| Formula | Space group | Functional | Result |
|---|---|---|---|
| TiCe₄O₄S₄ | C2/m | r2SCAN meta-GGA | ρλ product along the least favorable axis 582 ×10⁻¹⁶ Ω m² |
| La₅NS₄ | R-3m | r2SCAN meta-GGA | ρλ product along the least favorable axis 18.3 ×10⁻¹⁶ Ω m² |
| Y-Ni-Zn compound Y₃Ni₄Zn₇ | C2/m | r2SCAN meta-GGA | ρλ product along the least favorable axis 24.6 ×10⁻¹⁶ Ω m² |
| Ta-Nb-W compound Ta₂Nb₅W₅ | C2/m | r2SCAN meta-GGA | ρλ product along the least favorable axis 10.0 ×10⁻¹⁶ Ω m² |
| lanthanum nickel antimonide (LaNi₂Sb₂) | C2/m | r2SCAN meta-GGA | ρλ product along the least favorable axis 20.0 ×10⁻¹⁶ Ω m² |
| Nb-Ru-Pd compound Nb₂RuPd | P4/mmm | r2SCAN meta-GGA | ρλ product along the least favorable axis 19.8 ×10⁻¹⁶ Ω m² |
| V4Mn2Zn3C3 | C2/c | r2SCAN meta-GGA | ρλ product along the least favorable axis 33.9 ×10⁻¹⁶ Ω m²; degree of spin polarization of the current 1 % |
| Ca-Zn-Pb compound Ca₅ZnPb₃ | P6₃/mcm | r2SCAN meta-GGA | ρλ product along the least favorable axis 43.7 ×10⁻¹⁶ Ω m² |
| La-Ag-Al compound La₂Ag₁₂Al₅ | R-3m | r2SCAN meta-GGA | ρλ product along the least favorable axis 22.1 ×10⁻¹⁶ Ω m² |
| W-Mo-Cr compound W₄Mo₃Cr | P4/mmm | r2SCAN meta-GGA | ρλ product along the least favorable axis 10.4 ×10⁻¹⁶ Ω m²; degree of spin polarization of the current -13 % |
| Ru-Ir-Zn compound Ru₂Ir₃Zn | P4/mmm | r2SCAN meta-GGA | ρλ product along the least favorable axis 12.3 ×10⁻¹⁶ Ω m² |
| scandium titanium tin nitride (Sc₂TiSnN) | P4/mmm | r2SCAN meta-GGA | ρλ product along the least favorable axis 36.5 ×10⁻¹⁶ Ω m² |
| NiPd3Cu12 | P4/mmm | r2SCAN meta-GGA | ρλ product along the least favorable axis 8.76 ×10⁻¹⁶ Ω m² |
| Sc-Mo-Rh compound ScMoRh₆ | P4/mmm | r2SCAN meta-GGA | ρλ product along the least favorable axis 11.5 ×10⁻¹⁶ Ω m² |
| Ba-Sc-Zn compound BaSc₄Zn₅ | P4/mmm | r2SCAN meta-GGA | ρλ product along the least favorable axis 36.8 ×10⁻¹⁶ Ω m² |
| Mg-Cu-Ag compound Mg₂CuAg₅ | Pbam | r2SCAN meta-GGA | ρλ product along the least favorable axis 9.54 ×10⁻¹⁶ Ω m² |
| Sr-Pt-Au compound SrPt₆Au₆ | Immm | r2SCAN meta-GGA | ρλ product along the least favorable axis 15.0 ×10⁻¹⁶ Ω m² |
| Ta₄Ti₂Si₃C₃ | C2/c | r2SCAN meta-GGA | ρλ product along the least favorable axis 17.1 ×10⁻¹⁶ Ω m² |
| La-In-Ga compound La₆In₅Ga | Cmmm | r2SCAN meta-GGA | ρλ product along the least favorable axis 34.2 ×10⁻¹⁶ Ω m² |
| Sr-Cu-Zn compound Sr₂Cu₂Zn₁₅ | R-3m | r2SCAN meta-GGA | ρλ product along the least favorable axis 18.2 ×10⁻¹⁶ Ω m² |
| tantalum iron germanide (Ta₂Fe₃Ge) | P6₃/mmc | r2SCAN meta-GGA | ρλ product along the least favorable axis 22.9 ×10⁻¹⁶ Ω m² |
| Ba-Sr-Ag compound Ba₂SrAg₂ | P4/mbm | r2SCAN meta-GGA | ρλ product along the least favorable axis 37.0 ×10⁻¹⁶ Ω m² |
| calcium rhodium indium arsenide (Ca₂Rh₄InAs₃) | P-4m2 | r2SCAN meta-GGA | ρλ product along the least favorable axis 31.0 ×10⁻¹⁶ Ω m² |
| Sr-Y-Cu compound SrYCu₂ | P4/mmm | r2SCAN meta-GGA | ρλ product along the least favorable axis 14.4 ×10⁻¹⁶ Ω m² |
| tantalum vanadium boride (TaVB₂) | Amm2 | r2SCAN meta-GGA | ρλ product along the least favorable axis 20.7 ×10⁻¹⁶ Ω m² |
| HfRuP | P-62m | r2SCAN meta-GGA | ρλ product along the least favorable axis 34.0 ×10⁻¹⁶ Ω m² |
| ScTi2B6 | P6/mmm | r2SCAN meta-GGA | ρλ product along the least favorable axis 15.1 ×10⁻¹⁶ Ω m² |
| Hf-Zr-Ga compound HfZrGa₂ | Amm2 | r2SCAN meta-GGA | ρλ product along the least favorable axis 31.3 ×10⁻¹⁶ Ω m² |
| Zn-Ga compound Zn₅Ga | Amm2 | r2SCAN meta-GGA | ρλ product along the least favorable axis 12.5 ×10⁻¹⁶ Ω m² |
| ZrVIr | Imma | r2SCAN meta-GGA | ρλ product along the least favorable axis 15.8 ×10⁻¹⁶ Ω m² |
| Sr-Cu-Zn compound Sr₃Cu₂Zn₉ | Immm | r2SCAN meta-GGA | ρλ product along the least favorable axis 21.5 ×10⁻¹⁶ Ω m² |
| Ag-Au-Sn compound Ag₅Au₄Sn | C2/m | r2SCAN meta-GGA | ρλ product along the least favorable axis 14.0 ×10⁻¹⁶ Ω m² |